First-principles data

Compound & Symmetry & Functional & Volume [Å³ per atom] \\
\hline
Sr$_{2}$RbSbCl$_{8}$ & P2/m & r²SCAN+rVV10 & 32 \\
Li6PdH8 & Fm-3m & DFT (r2SCAN) & 9 \\